Calculated properties

formula; case; theory; remark; result
interstitial oxygen near the interface between amorphous HfO₂ and the underlying amorphous In₃GaZn₂O₈; 5.9 Å deep in the a-HfO₂ layer measured from interface 1, with bonds to 2 Hf and 1 O when charged +2, and to 3 Hf when charged -2; HISS; "one site in one model; a metastable level in HSE06; the glass itself may hold the carrier; includes a wider rearrangement of the stack; the defect moves or rebonds away from this site; not converged with the cell's size; the same calculation in HSE06 missed its lab check"; (+2/+1) charge transition level above the a-In₃GaZn₂O₈ VBM 2.47 eV
oxygen vacancy (V_O) close to the interface between amorphous Al₂O₃ and amorphous In₃GaZn₂O₈; within a-Al₂O₃, 1.4 Å beyond interface 2, first shell of 3 Al; r2SCAN meta-GGA; "one site in one model; one charge is only metastable; includes a wider rearrangement of the stack; not converged with the cell's size; the same calculation in HSE06 missed its lab check"; (+1/0) charge transition level above the a-In₃GaZn₂O₈ VBM 1.50 eV